Al2Hg3Co6 (No. 193) was studied in PBE, where its volume equals 15.0 Å³/atom.